Simulation summary

Cu2HgSiSe4 (I-4) was studied in PET-MAD-S 1.6 (machine-learned potential), where its volume equals 22.7 Å³/atom.

A 2D form of bismuth selenide was studied in SevenNet-l3i5 (machine-learned potential), where its mean in-plane Young's modulus of the sheet equals 21.76 N/m.

Ni2SrBa3O6 (No. 9) was studied in PBE+U, where its largest spin moment on one atom equals 1.740 μB.

Cu3PS3 (R3c) was studied in AM05 (remark: doubtful: it includes the strain energy of another functional's geometry), where its energy of formation equals -0.11 eV/atom.